ZnBeI4 (space group I222, No. 23) | r2SCAN+rVV10 | enthalpy of formation: -0.6 eV atom⁻¹
EuMn(CO3)2 (space group R-3, No. 148) | r2SCAN+U | energy above the convex hull: 22 meV per atom | density ρ: 4.48 g/cc